DFT results

| Compound | Symmetry | Functional | Result |
|---|---|---|---|
| ReMo6Nb11O48 | P1, triclinic | HSE06 | calculated energy gap 1.19 eV |
| GaPt2GeSe8 | C2/m, monoclinic | r²SCAN+D4 | shear modulus G 27 GPa; Young's modulus E 69 GPa |
| Bi2Ti2O7 | Fd-3m | r²SCAN+U | ρ_calc 7.54 g cm⁻³; formation energy ΔE_cp relative to the most competing phases 48 meV/atom |
| Zn3Cd2I8 | P21/m, monoclinic | r²SCAN+rVV10 | ρ_calc 5.05 g cm⁻³; cohesive energy 2.09 eV/atom |